Simulation summary

crystal, case, method, remark, result
reaction Ru(Me-amd)2(CO)2* + O* → Ru(CH3NC(CH3)NCH2)(Me-amd)(CO)2* + OH* on Ru(0001), "Me-amd: N,N'-dimethylacetamidinate", harmonic transition-state theory on rev-vdW-DF2, this method missed its lab check on barriers, "log10 of the forward rate coefficient in s⁻¹ per surface site at 200 °C, for unit coverages of the reactants -2.5; log10 of the forward rate coefficient in s⁻¹ per surface site at 300 °C, for unit coverages of the reactants 0.3; log10 of the forward rate coefficient in s⁻¹ per surface site at 400 °C, for unit coverages of the reactants 2.3; common logarithm of the rate constant of the back reaction in s⁻¹ per site, at 300 °C and unit coverages -6.0"
splitting of CHOH* into co-products CH* and OH* on the (110) face of molybdenum, -, harmonic transition-state theory on RPBE//rev-vdW-DF2, -, "log10(k1/s⁻¹), forward step, T = 200 °C 11.8; log10(k1/s⁻¹), forward step, T = 300 °C 12.1; log10(k1/s⁻¹), forward step, T = 400 °C 12.3; common logarithm of the rate constant of the back reaction in s⁻¹ per site, at 300 °C and unit coverages -6.6"
Rh(acac)3(ad) → Rh(acac)2(ad) + acac(ad) at the rhodium (111) surface, acac: acetylacetonate, harmonic transition-state theory on RPBE//rev-vdW-DF2, "only an estimate, as no saddle converged; the reactant is unbound in this method, so this means little", "log10(k1/s⁻¹), forward step, T = 200 °C 4.8; log10(k1/s⁻¹), forward step, T = 300 °C 6.4; log10(k1/s⁻¹), forward step, T = 400 °C 7.4"